CsK3F4 (Pm-3m) was studied in PET-MAD-S 1.6 (machine-learned potential), where its G_VRH equals 17.23 GPa, its Hill-averaged Young's modulus equals 43.96 GPa, its highest Γ-point phonon frequency of the simulation cell equals 260.3 cm-1, its E_mix (ref. CsF and KF, both Fm-3m) equals 57.34 meV per atom, its ν (Hill average) equals 0.275 and its aggregate compressional wave velocity VP equals 4.191 km s⁻¹.

Within HSE06@PBE, a (100) film of hafnia (≈8 Å thick, O → S substitution at the outermost O sites) is found to have a valence band maximum below the vacuum level of 7.22 eV.

The neutral oxygen vacancy (2-fold site) in zinc tungstate (P2/c) (cell size N_atoms = 24) was studied in DFT-PBEsol, where its greatest distance moved by any host atom equals 0.179 Å.

Within DFT-PBEsol, a europium telluride(001) slab (Fm-3m) (9.6-Å-thick slab) (remark: doubtful) is found to have a density of states within about 0.2 eV of the Fermi energy of 0.703 states/eV per atom and a spin polarization ratio near the Fermi energy of 90.69 %.

Within vdW-DF, Sr5Ta2Nb2O15 (P-3m1) is found to have a directional harmonic mean hole mass ⟨1/mh*⟩⁻¹ of 1.465 mₑ.

Within MS2, ZrHfGe2Si2 (C2) is found to have a density of states within about 0.4 eV of the Fermi energy of 0.327 states/eV per atom.

Within PET-OMAD-S+D3(BJ) (machine-learned potential), a monoclinic GaAlO3(100) slab (11.7-Å-thick slab) is found to have a specific surface energy of 1.08 J/m2.

In experiments on bulk ZnTiO3 (R-3), the band gap is 3.1 eV. a LN-type zinc metatitanate(11-20) slab (5.1-Å-thick slab) was studied in DFT-PBE, where its calculated min. direct gap equals 2.720 eV.

Within PBE+D3(BJ), bulk Janus 3R-MoSSe is found to have a lattice parameter a of 3.216 Å, a cell parameter along the c axis of 18.41 Å, a ρ of 6.253 g/cc, an average nearest-neighbor distance of 2.444 Å and an average interlayer distance d of 6.135 Å.

Within DFT-PBE, a zirconium titanate(110) slab (Pmc2_1) (7.2-Å-thick slab) is found to have an average nearest-neighbor distance of 1.884 Å, a slab thickness between the outermost nuclei of 5.902 Å and a shortest interatomic contact of 1.796 Å.

Within r2SCAN+rVV10, a TiAl3-type TaPd3(100) slab (3.9-Å-thick slab) is found to have a work function Φ of 4.98 eV.

Within PW91, Ba3SrSn4O12 (P-42m) (remark: doubtful: it includes the strain energy of another functional's geometry) is found to have a formation energy of -2.31 eV/atom.

A sheet of In2Ga2SeS3 was studied in PBEsol+D3 (remark: doubtful), where its conduction band minimum below the vacuum level equals 4.32 eV.

Within DFT-PBE, SnGeO4 (P2) is found to have an atomic volume of 16.2 Å³/atom.

Within HSE06@PBE, a Ga2AlPAs2(010) slab (Imm2) (6.0-Å-thick slab) is found to have a calculated min. direct gap of 1.389 eV.

Cd4Mg3ZnTe8 (I-4m2) was studied in RPBE, where its calculated VBM–CBM gap equals 1.23 eV.